TiNi3Si2 (P-6m2)
functional: MACE-MPA-0 (machine-learned potential)
remark: without LO-TO splitting
highest Γ-point phonon frequency: 408 cm^-1

tetragonal V2RuPt3Si4 (#115), 15 GPa
functional: DFT-LDA
magnetic moment: 0.11 μB per atom

trigonal TiMo2S2Se4 (#156), -2% axial strain in the [1-100] direction
functional: MS-B86bl
mean density of states in a window of roughly ±0.2 eV centred on E_F: 0.217 states/eV per atom

tetragonal GaAl4N2P3 (#119)
functional: TASK
median optical transition energy E_med: 6.445 eV